{"compound": "MnP-type platinum monogermanide", "method": "r²SCAN, from the Fermi surface", "mean plasma frequency [eV]": 4.55}
{"compound": "Sn12AgPd11Mg9Li15", "space_group": "P3m1, trigonal", "method": "r²SCAN+rVV10, from the Fermi surface", "mean plasma frequency [eV]": 5.66}
{"compound": "Cu3Mg", "space_group": "Pm-3m, cubic", "method": "r²SCAN, from the Fermi surface", "mean plasma frequency [eV]": 8.75}
{"compound": "ZnV3C2", "space_group": "P6_3/mmc, hexagonal", "method": "r²SCAN, from the Fermi surface", "mean plasma frequency [eV]": 2.55}
{"compound": "Ga3Ni3Sc14", "space_group": "P4_2/nmc, tetragonal", "method": "r²SCAN, from the Fermi surface", "mean plasma frequency [eV]": 1.16}
{"compound": "Au4Cd3Zn", "space_group": "P-3m1", "method": "r²SCAN, from the Fermi surface", "mean plasma frequency [eV]": 7.17}
{"compound": "Y3Te2Se2", "space_group": "Cmmm, orthorhombic", "method": "r²SCAN+rVV10, from the Fermi surface", "mean plasma frequency [eV]": 3.32}
{"compound": "KMoO3", "space_group": "Pm-3m", "method": "r²SCAN+rVV10, from the Fermi surface", "mean plasma frequency [eV]": 5.14}
{"compound": "InAu4Pt2", "space_group": "I4/mmm, tetragonal", "method": "r²SCAN, from the Fermi surface", "mean plasma frequency [eV]": 6.96}
{"compound": "Y2NaSeS2", "space_group": "P6_3/mmc, hexagonal", "method": "r²SCAN, from the Fermi surface", "mean plasma frequency [eV]": 2.80}
{"compound": "Nb6Si5", "space_group": "Ibam, orthorhombic", "method": "r²SCAN, from the Fermi surface", "mean plasma frequency [eV]": 2.51}
{"compound": "AlTaSi", "space_group": "Fdd2, orthorhombic", "method": "r²SCAN, from the Fermi surface", "mean plasma frequency [eV]": 4.41}
{"compound": "Ni20Sm6As13", "space_group": "P-6, hexagonal", "method": "r²SCAN+rVV10, from the Fermi surface", "mean plasma frequency [eV]": 2.01}
{"compound": "tantalum trisulfide", "space_group": "C2/m, monoclinic", "method": "r²SCAN+rVV10, from the Fermi surface", "mean plasma frequency [eV]": 2.04}
{"compound": "skutterudite Ru4PrP12", "method": "r²SCAN, from the Fermi surface", "mean plasma frequency [eV]": 1.57}
{"compound": "filled skutterudite Ru4LaP12", "method": "r²SCAN, from the Fermi surface", "mean plasma frequency [eV]": 1.55}
{"compound": "AgS", "space_group": "F-43m, cubic", "method": "r²SCAN, from the Fermi surface", "mean plasma frequency [eV]": 5.26}
{"compound": "Cu3Ge", "space_group": "I4/mmm", "method": "r²SCAN, from the Fermi surface", "mean plasma frequency [eV]": 7.07}
{"compound": "Os5Sc15C19", "space_group": "P-1, triclinic", "method": "r²SCAN+rVV10, from the Fermi surface", "mean plasma frequency [eV]": 1.95}
{"compound": "In4CoCu11S16", "space_group": "P-4m2, tetragonal", "method": "r²SCAN+rVV10, from the Fermi surface", "mean plasma frequency [eV]": 2.65}
{"compound": "Ga3Er5", "space_group": "P6_3/mcm, hexagonal", "method": "r²SCAN+rVV10, from the Fermi surface", "mean plasma frequency [eV]": 1.74}
{"compound": "Cu3SeS2", "space_group": "I-4m2, tetragonal", "method": "r²SCAN, from the Fermi surface", "mean plasma frequency [eV]": 5.27}
{"compound": "NiP", "space_group": "P63/mmc", "method": "r²SCAN, from the Fermi surface", "mean plasma frequency [eV]": 6.62}
{"compound": "TaHgBa2O6", "space_group": "Fm-3m, cubic", "method": "r²SCAN+rVV10, from the Fermi surface", "mean plasma frequency [eV]": 3.37}
{"compound": "Ta2Ti2SrBa2KO12", "space_group": "R-3m, rhombohedral", "method": "r²SCAN, from the Fermi surface", "mean plasma frequency [eV]": 1.74}
{"compound": "In2Ti6N", "space_group": "I4/mmm, tetragonal", "method": "r²SCAN, from the Fermi surface", "mean plasma frequency [eV]": 2.16}
{"compound": "Rh3Ti4", "space_group": "R-3, rhombohedral", "method": "r²SCAN, from the Fermi surface", "mean plasma frequency [eV]": 2.88}
{"compound": "Al2NiDy", "space_group": "Cmcm, orthorhombic", "method": "r²SCAN+rVV10, from the Fermi surface", "mean plasma frequency [eV]": 3.95}
{"compound": "TlMgGa4O8", "space_group": "F-43m", "method": "r²SCAN, from the Fermi surface", "mean plasma frequency [eV]": 2.20}
{"compound": "CsCaLaNi6P6", "space_group": "P4/nmm", "method": "r²SCAN, from the Fermi surface", "mean plasma frequency [eV]": 3.69}
{"compound": "θ-TaN", "space_group": "P-6m2", "method": "r²SCAN, from the Fermi surface", "mean plasma frequency [eV]": 0.95}
{"compound": "Au2LiGe", "space_group": "Fm-3m, cubic", "method": "r²SCAN, from the Fermi surface", "mean plasma frequency [eV]": 5.60}